gaseous Si(OMe)3(OAc) (name: (acetato)trimethoxysilane) was studied in G0W0@ωB97X-D3(BJ)//ωB97X-D3(BJ), where its binding energy of the occupied level numbered 7 from the HOMO, degenerate sets counted once equals 13.4 eV, its binding energy of the occupied level numbered 8 from the HOMO, degenerate sets counted once equals 14.0 eV, its binding energy of the occupied level numbered 9 from the HOMO, degenerate sets counted once equals 14.7 eV, its binding energy of the occupied level numbered 10 from the HOMO, degenerate sets counted once equals 15.2 eV, its binding energy of the occupied level numbered 11 from the HOMO, degenerate sets counted once equals 15.6 eV and its binding energy of the occupied level numbered 12 from the HOMO, degenerate sets counted once equals 15.8 eV.

gaseous AlH3(AsH3) (name: (arsine)trihydridoaluminium) was studied in binary-encounter-Bethe (BEB) theory on G0W0 levels//ωB97X-D3(BJ) (remark: not checked against measurements), where its total electron impact ionisation cross-section at 12 eV equals 0.608 Å², its total electron impact ionisation cross-section at 15 eV equals 2.17 Å², its total electron impact ionisation cross-section at 20 eV equals 5.03 Å², its total electron impact ionisation cross-section at 30 eV equals 8.27 Å², its total electron impact ionisation cross-section at 50 eV equals 10.0 Å² and its total electron impact ionisation cross-section at 70 eV equals 9.87 Å².

The substitutional Ta-F pair (both on Cu sites) in Cu in Fm-3m (supercell size: 108 sites) was studied in RPBE on rescaled r2SCAN geometries (remark: not checked against measurements; the interaction reaches far, so further shells and periodic images may matter; only an order of magnitude, with no vibrational entropy), where its log₁₀ K_pair at 100 °C (dilute-limit equilibrium ratio of pair concentration to the product of isolated-solute concentrations, all per host atom) equals 7.8 and its log₁₀ K_pair at 400 °C (dilute-limit equilibrium ratio of pair concentration to the product of isolated-solute concentrations, all per host atom) equals 4.3.

GaN(10-10) passivated by one NH₂ on each outermost Ga and one H on each outermost N, after replacing 4.1 NH₂ per nm² by F (surface area of 0.99 nm² per cell) was studied in r2SCAN+rVV10, where its valence band maximum of the slab's upper half relative to vacuum equals -6.62 eV and its CBM of the slab's upper half vs. vacuum equals -4.01 eV.

Within optB88-vdW//rev-vdW-DF2, MoF adsorbed on Si-terminated Mo₃Si(110) precovered with 5.9 F per nm² (in-plane cell area 1.35 nm²) (remark: the same calculation in rev-vdW-DF2 missed its lab check on clean surfaces; the layer rearranges into a higher form than its reference, and a lower one may exist) is found to have an E_form (ref. Mo(s), HF(g), H₂(g)) of 0.20 eV and a shift in adsorption energy vs. the clean surface (positive if weaker) of 0.74 eV.

Within HSE06, the C_{O}-Mg_{Zr} complex in monoclinic ZrO₂ in P2₁/c (charge 0, spin 1, on the O site with 3 Zr at a mean 2.09 Å, about C1 symmetry, nucleus: O with 3 Zr at 2.03 to 2.13 Å, 2.76 Å from the atom with the most spin) (remark: the sign means little, as η is near 1) is found to have an eQV_zz/h at the ¹⁷O nucleus of -0.70 MHz and a ηQ of 0.92.

the reaction Ru(CH2CHCHCH2)(PhEt)* → Ru(CH2CHCHCH2)* + PhEt* on Ru(10-15) precovered with 1.2 PhEt per nm² (1.69 nm² cell, PhEt: ethylbenzene) was studied in harmonic transition-state theory on optB88-vdW//rev-vdW-DF2 (remark: the same calculation in rev-vdW-DF2 missed its lab check on clean surfaces' barriers; an adsorbate's ring lies on the surface, and has nearly left its metal; the barrier may be too high, as the path starts above the reactants' lowest state; the saddle has no imaginary mode on a rigid slab; may be too fast, as any rise to the separated fragments isn't counted), where its log10 of the forward rate coefficient in s⁻¹ at 200 °C equals 4.5, its log10 of the forward rate coefficient in s⁻¹ at 300 °C equals 6.0 and its log10 of the forward rate coefficient in s⁻¹ at 400 °C equals 7.0.

Within r2SCAN-D4//ωB97X-D3(BJ), the reactant complex of the gas-phase ligand exchange Cu(hfac)(cod) + BH3 → CuH(cod) + BH2OC(CF3)(CHC(CF3)(O)) (singlet; cod: 1,5-cyclooctadiene, hfac: hexafluoroacetylacetonate) (remark: not checked against measurements) is found to have a H − H(separated reactants) at 298 K of -56.4 kJ/mol.

The recoil ejection of HCl from the surface of rearranged form of bare monoclinic HfO2(001), then modified (added HCl: 8.5 per nm²) (non-covalently held HCl with Cl on top, kicked as one body along the outward normal with 0.1816 eV, 1.06 nm² cell, 0 K, one trajectory) was studied in r2SCAN molecular dynamics, where its instantaneous restoring force experienced by the HCl moiety at time 52.3 fs equals 0.08 eV/Å and its instantaneous restoring force experienced by the HCl moiety at time 110.8 fs equals 0.06 eV/Å.

An In atom (with a share of the trapped electrons; neighbours O at 2.10, 2.17, 2.21 and 2.33 Å; H at 1.93 Å; nearest metal In at 2.98 Å; 1.68 Å from the defect) at an O vacancy holding one H (charge -1; as H on metal; the missing O was bonded to 3 In; nearest metals In at 1.7 Å, In at 1.8 Å, In at 2.2 Å, Zn at 3.1 Å and In at 3.2 Å) in amorphous-phase InGaZnO₄ was studied in LAK on r2SCAN geometries (remark: such values missed their lab check, which had only other elements; a learned potential made the glass; it may ionize in a larger cell; metals trap two of the electrons, and in HSE06 such forms are almost never as stable as charge +1; the sign means little, as η is near 1), where its ¹¹⁵In NMR quadrupolar coupling parameter C_Q equals 222 MHz and its asymmetry parameter η of the electric field gradient tensor equals 0.92.

Within rev-vdW-DF2, Al(CH₃) on the (101) face of Al/Cu-terminated θ-CuAl₂ is found to have a shortest Al–Cu bond length between adsorbate and surface of 2.52 Å, a shortest Al(adsorbate)–Al(surface) bond length of 2.77 Å, an Al-C bond length of the adsorbed species of 1.98 Å and a C-H bond length of the adsorbed species of 1.10 Å.

The reaction N-SiH2Cl* + N → N-SiHCl* + NH (hydrogen abstraction by a radical; following N-H* + SiH2Cl2 → N-SiH2Cl* + HCl; the grafted Si is bonded to one NH of the surface) on NH₂/NH-terminated β-Si₃N₄(0001) (6.0 and 6.0 nm⁻², respectively) (in-plane supercell area of 1.50 nm²) was studied in r2SCAN+rVV10, where its saddle-point distance R(N···H) of the bond formed in the reaction equals 1.31 Å, its saddle-point distance R(Si···H) of the bond broken in the reaction equals 1.74 Å and its lower bound on the imaginary frequency of the transition state equals 1269 cm⁻¹.

Within RPBE on r2SCAN geometries, the Naᵢ defect in TiTaN₂ in I4₁/amd (ordered alloy) (remark: not checked against measurements; it pushes an atom of Ti off its site) is found to have a solution energy of Na relative to bulk Na of 8.34 eV.

Within rev-vdW-DF2, the band of the in-plane vibration of H bonded to three Mo (the 2nd highest in wavenumber of 3 such; 3 modes per cell) at the reacting site after the step SiH2* → SiH* + H* (earlier: SiH4 dissociates at its bond to H, then the fragment gives H to the face) on bare Mo(110) (1.1 nm² cell) (remark: not checked against measurements; the product may have lower forms) is found to have an IR intensity per cell with the field normal to the surface of 0.1 km/mol.

Within r²SCAN, the Be_{Nb} defect in NbAl₃ in I4/mmm is found to have a Bader charge on Be of 0.39 e, a magnetic moment on the Be atom of 0 μ_B, a defect relaxation volume of -2.0 Å^3 and a shortest Be-Al interatomic distance of 2.64 Å.

Within HSE06, the N_{Ge}-V_{Ge} complex in Ge (at the measured lattice, charge 0, spin 1/2, about Cs symmetry, nucleus: Ge with 3 Ge at 2.47 to 2.55 Å, 3.53 Å from the atom with the most spin, mean of 2 alike) (remark: probably depends on the cell's size; sensitive to the k-mesh) is found to have a spin density integrated over the atom's Voronoi cell of 0.043 electrons, an integrated s spin density inside the atomic PAW sphere of 0.009 electrons, a p-projected spin magnetization within the atom's PAW sphere of 0.013 electrons and a d contribution to the site's PAW-sphere spin magnetisation of 0.003 electrons.

the elementary step CHC* + * → C2* + H* on NiAl(100) with Al termination was studied in rev-vdW-DF2, where its length of the breaking C-H bond in the transition state equals 1.85 Å, its absolute value of the transition-state imaginary frequency, frozen slab equals 634 cm⁻¹, its net adsorbate charge at the transition state from Bader analysis equals -2.56 e and its ZPVE correction to the forward barrier height equals -0.12 eV.

The reaction OH(surface) + HF(g) → F(surface) + H2O(g) on α-quartz SiO2(10-10) with 7.6 vicinal silanols per nm², after replacing 7.6 OH per nm² by F (surface area of 1.31 nm² per cell) was studied in HSE06//r2SCAN+rVV10 (remark: not checked against measurements), where its avg. reaction energy, zero to current coverage equals -0.23 eV and its avg. reaction energy, initial coverage 5.4 nm⁻², final coverage as stated equals -0.26 eV.

The Hf_{Al}-Hᵢ complex in alpha-Al₂O₃ (spin-polarized, total moment 1 μB at charge state +1 and 0 μB at charge state 0) was studied in DD-r2SCAN (remark: one charge is never the lowest (negative U); such values missed their lab check), where its vertical emission energy for radiative capture of an electron by the defect in charge state +1 equals 4.02 eV, its Franck-Condon photoionization energy for electron release from charge 0 equals 7.79 eV, its photon energy of vertical emission on hole capture at charge 0, if radiative equals 2.36 eV and its optical ionization energy (vertical) for hole detrapping from charge +1 equals 6.12 eV.

Within r²SCAN, magnesium at the coherent Rh(111)//Ru(0001) interphase boundary (Rh-site substitution 3.3 Å from the interfacial plane, one impurity atom per 0.75 nm², supercell of 1:1 surface unit cells, 0° in-plane rotation, -0.6% and -0.6% strain applied to Ru) (remark: not checked against measurements; an idealized interface, with no sites tried inside the Ru) is found to have an energy change on moving the solute from a substitutional site in bulk Rh to the segregation site of 0.01 eV.

Within rev-vdW-DF2, the surface reaction cyclo[CH(SiH₃)CHCHCHCH](ads) → Cp(ads) + SiH₃(ads) on Si-terminated HfSi(210) (b < c < a setting) (remark: this method missed its lab check) is found to have an Ea from the adsorbed reactant of 0.43 eV and an ETS − E(gas-phase reactant) of -1.51 eV.

The reaction O-H* + In(EtCp) → O-In* + EtCpH (first ligand exchange) on bixbyite In₂O₃(111) with a bridging hydroxyl coverage of 3.4 OH/nm² (A = 1.78 nm² per surface cell) was studied in transition-state theory on HSE06-D3(BJ)//r2SCAN+rVV10 (remark: r2SCAN+rVV10 missed its lab check on barriers; a higher saddle may lie on the way; its electronic state is in doubt; the products lie above the transition state), where its log10(k/s⁻¹) from the adsorbed state at 100 °C equals -0.2, its log10(k/s⁻¹) from the adsorbed state at 200 °C equals 2.6, its log10(k/s⁻¹) from the adsorbed state at 300 °C equals 4.4 and its log10(k/s⁻¹) from the adsorbed state at 400 °C equals 5.7.

Within harmonic transition-state theory on optB88-vdW//rev-vdW-DF2, the reaction NH3* + I* → NH2* + HI* on Al/Cu-terminated η2-CuAl(001) (axes b < c < a) (remark: the same calculation in rev-vdW-DF2 missed its lab check on barriers) is found to have a lg(k_rev/s⁻¹) at 300 °C, site-normalised, unit coverages of 9.1.

Within HSE06-D3(BJ)//r2SCAN+rVV10, the reaction AlCH3(g) + NH2* → NH(AlH(CH3))* (insertion in a surface bond) at a surface In atom on H/InN(0001), with the reaction site excluded from the H coverage (H-covered to 0.75 monolayer, next to an H-covered In, 1.30 nm² periodic surface cell) (remark: not checked against measurements; its electronic state is in doubt; the path was followed in a higher electronic state; the surface has already gained unpaired spins; the surface rearranged as it relaxed) is found to have a ΔE‡ (from the adsorbed state) of 1.55 eV.

Within PBEsol on HSE06 geometries, Cu incorporated on the B sublattice in c-BN (charge 0, spin 1, about C2v symmetry, nucleus: B with 4 N at 1.53 to 1.57 Å, 2.65 Å from the atom with the most spin, mean of 4 alike) is found to have an isotropic hyperfine parameter a for ¹¹B of -3.98 MHz, a dipolar hyperfine coupling T of ¹¹B (A∥ = a_iso + 2T) of 0.92 MHz, a nuclear quadrupole coupling constant of ¹¹B of -0.23 MHz and a spin density integrated over the atom's Voronoi cell of 0.001 electrons.

The Mn_{La} defect in hexagonal La₂O₃ in P-3m1 (charge +1, spin 3/2, about Cs symmetry, nucleus: Mn with 4 O at 1.76 to 1.83 Å, part of the defect and with the most spin) was studied in HSE06 (remark: transition-metal guests' couplings missed their lab check; this charge is never the stable one; the orbital term is left out, and may be large), where its A_iso(⁵⁵Mn) equals -111 MHz and its ⁵⁵Mn dipolar HFC constant (A∥ − A_iso)/2 equals -9.81 MHz.

The reaction F* + H* → HF(g) (recombinative desorption) at facing atoms of two dimer rows (Ge-F and Sn-H) on H-terminated Ge(001)-(2×1) except at the reaction site (A = 2.56 nm² per surface cell) was studied in transition-state theory on rev-vdW-DF2//r2SCAN+rVV10 (remark: r2SCAN+rVV10 missed its lab check on barriers; a state with two lone dangling bonds may have a lower, spin-polarized form), where its log10 of the rate constant in s⁻¹ at 300 °C equals 0.7, its log10 of the rate constant in s⁻¹ at 400 °C equals 2.6 and its log10 of the rate constant in s⁻¹ at 500 °C equals 4.0.

an Al vacancy near the interface of pseudomorphic Al0.5Ga0.5N on GaN(0001) (6.0 Å into the Al0.5Ga0.5N from interface 2, the N face, (000-1), of GaN against Al0.5Ga0.5N, at a site bonded to 4 N) was studied in r²SCAN (remark: one site in one model; one charge is only metastable; a broken-symmetry spin state; the same calculation in HSE06 missed its lab check), where its +1/0 CTL relative to the GaN VBM equals -0.16 eV.

Within r²SCAN, an In atom (bonded to 5 O; 3.51 Å from the defect) at an O vacancy holding one H (charge -1; as H on metal; the missing O was bonded to 2 In and 1 Ga; nearest metals Ga at 1.9 Å, In at 2.3 Å, In at 2.3 Å, In at 3.3 Å and In at 3.5 Å) in amorphous phase of In-Ga-Zn-O with 3:2:1 cation stoichiometry (remark: such values missed their lab check, which had only other elements; a learned potential made the glass; it may ionize in a larger cell; metals trap two of the electrons, and in HSE06 such forms are almost never as stable as charge +1) is found to have a ¹¹⁵In NMR quadrupolar coupling parameter C_Q of 195 MHz and an asymmetry parameter η of the electric field gradient tensor of 0.54.

a bilayer of α-In2Se3-type In2Te3 (fourfold side up) on α-In2Se3-type In2Te3 (fourfold side down) in AbBcA BcAaB stacking (stacking order: bottom → top, anions: uppercase) was studied in optB86b-vdW (remark: not checked against measurements; a layer's own planes slip at some shifts, so it may keep its form only by symmetry; sensitive to the choice of valence shells), where its interlayer spacing d (between the facing atomic planes) equals 2.844 Å.

Within PW6B95-D3(BJ)//ωB97X-D3(BJ), the reactant complex of the gas-phase protolysis Pt(CH3)CpCl2 + HCl → PtCpCl3 + CH4 (spin singlet) (remark: not checked against measurements) is found to have a H − H(separated reactants) at 298 K of -31.6 kJ/mol.

The Ag_{Hf} defect in HfZrO₄ in Pc (polar orthorhombic phase, Hf and Zr in alternate (001) planes, charge -2, spin 1/2, about C1 symmetry, nucleus: Zr with 7 O at 2.05 to 2.24 Å, 3.44 Å from the atom with the most spin) was studied in HSE06, where its spin density integrated over the atom's Voronoi cell equals -0.002 electrons, its integrated s spin density inside the atomic PAW sphere equals -0.001 electrons and its d contribution to the site's PAW-sphere spin magnetisation equals -0.001 electrons.